beta-Ga2O3 ((010) in-plane biaxial strain of -1.5%) was studied in MACE-MPA-0 (machine-learned potential), where its E_strain equals 4.781 meV per atom and its average in-plane stress (σxx + σyy)/2 (tensile > 0) equals -4.771 GPa.

Within LDA, Ge4OS3 (Pm) (-2.4% strain applied along the [010] axis) is found to have an E_strain of 2.984 meV per atom and a uniaxial normal stress (compression negative) of -2.212 GPa.

In2PSb (R3m) (+4.5% shear strain between [1-100] and [11-20]) was studied in r2SCAN, where its E_strain equals 4.972 meV per atom and its σ_shear equals 1.207 GPa.

Within PBE+D3(BJ), Ga4S2SeTe (P3m1) ((0001) in-plane biaxial strain of -0.8%) is found to have an E_strain of 1.240 meV per atom and an average in-plane stress (σxx + σyy)/2 (tensile > 0) of -0.924 GPa.

Within PET-MAD-S 1.6 (machine-learned potential), ZB AsGa (+2.4% (110) biaxial strain, out-of-plane dimension fixed) is found to have an E_strain of 11.98 meV per atom and an average in-plane stress (σxx + σyy)/2 (tensile > 0) of 3.361 GPa.

Within PBEsol, Ge2Se3Sn (Cm) ((001) in-plane biaxial strain of +1.6%) is found to have an E_strain of 2.803 meV per atom and an average in-plane stress (σxx + σyy)/2 (tensile > 0) of 1.188 GPa.

Co3GeNiSi3 (R3) ((0001) in-plane biaxial strain of +2%) was studied in PET-OMat-S (machine-learned potential), where its E_strain equals 9.214 meV per atom and its average in-plane stress (σxx + σyy)/2 (tensile > 0) equals 6.295 GPa.

In5S2Te3 (I4/mmm) (-4.5% strain applied along the [100] axis) was studied in PET-MAD-S 1.6 (machine-learned potential), where its E_strain equals 9.822 meV per atom and its uniaxial normal stress (compression negative) equals -2.543 GPa.